Calculated properties

formula	space group	case	theory	remark	result
Mg2Hg2OF6	Fd-3m	-	r²SCAN	-	calculated least direct gap 1.79 eV
Gd4Cr4SiO20	C2/m, No. 12	-	r²SCAN	the magnetic order is undecided	largest atomic moment 6.89 μB; magnetisation 0.00 T; lead of parallel spins over the best other order -1 meV per magnetic atom
VTe2	P-3m1, No. 164	-	r2SCAN+rVV10	-	energy of formation -0.44 eV per atom
Ca2PdAu(001) surface	Amm2, No. 38	sites: 2	RPA, on RPBE's structures	-	adsorption energy of H in the RPA -0.29 eV; adsorption energy of CO in the RPA -0.53 eV; adsorption energy of H less that of CO in the RPA 0.25 eV
LaIrIn	Pnma, No. 62	-	r²SCAN	-	shear modulus 25 GPa; Young's modulus 70 GPa
PtTi35N36	P4/mmm	-	r²SCAN	-	energy of formation -1.84 eV per atom
PbMn2O5	P-1, No. 2	-	r2SCAN+U+rVV10	-	density 6.39 g/cm³; energy above competing phases -12 meV/atom
LiMg11Zn4Te16	I-42m	-	r²SCAN	-	calculated band gap 0.00 eV
Ti3Ta2Re4Pd(111) surface	P4/mmm, No. 123	-	r²SCAN	-	surface energy 3.15 J/m²
Ag5Bi4S9(001) surface	I4/mmm, No. 139	-	r2SCAN+rVV10	-	surface energy 0.52 J/m²
Zn2GaO2(BO3)	Pbam, No. 55	-	HSE	-	calculated band gap 4.47 eV
Bi4AuMo2ReO16	P2	-	r²SCAN	-	density 7.94 g/cm³; cohesive energy 4.79 eV/atom
ordered Cs0.5Li0.5GaTeSe	P2, No. 3	-	r2SCAN+rVV10	-	net moment 0.00 μB per atom
BiTi6S13F	R3, No. 146	-	HSE06+D3	-	net moment 0.00 μB per atom
ScCo3Al6Si2	P6/mmm, No. 191	-	r²SCAN	-	bulk modulus 128 GPa
Nb3Ir5	I4/mmm, No. 139	-	BEEF-vdW	-	density 16.45 g/cm³; energy above competing phases 20 meV/atom; states at Fermi level 0.50 per eV per atom